Crystal, Symmetry, Case, Functional, Remark, Result
rhombohedral PbTi2SnO6, R3m, -, r2SCAN, -, mean electronic relative permittivity 6.699; long-wavelength refractive index (mean over directions) 2.588
monoclinic Y4ZrSc3P4, C2/m, -, MACE-MPA-0 (machine-learned potential), -, formation energy -1.09 eV/atom
trigonal NaAlS2, P-3m1, -, PBEsol, -, static dielectric constant 11.3
trigonal Hf3Se2Te4, P-3m1, -, HSE03, -, density of states within about 0.2 eV of the Fermi level 0.183 states/eV per atom
LiFeCl6, P-1, -, PBEsol+DMFT, -, calculated band gap 1.04 eV
hexagonal Ta3AsP2, P-6m2, -, mBEEF, -, formation energy -0.77 eV/atom
MgPb5ZnTe7, R3m, -, MACE-MPA-0 (machine-learned potential), -, formation energy -0.36 eV/atom
tetragonal TaV3CN3, P4mm, at the lattice parameters of TaNb3CN3, PBEsol, -, density of states within about 0.2 eV of the Fermi level 0.835 states/eV per atom; spin polarisation near the Fermi level 4.18 %; largest spin moment on one atom 0.857 μB
tetragonal Ag2RaSiS4, I-42m, -, r²SCAN+D3(BJ), -, formation energy -1.11 eV/atom
Ta2ZnC, R-3m, -, HSE06, -, calculated band gap 0.00 eV
orthorhombic Sr2Pt2Al, Immm, at the lattice parameters of Sr2Pt2Sn, rev-vdW-DF2, -, density of states within about 0.2 eV of the Fermi level 0.453 states/eV per atom
tetragonal ScInAl2N4, P-4m2, pressurized to 15 GPa, r2SCAN, without LO-TO splitting, highest zone-center phonon 818 cm-1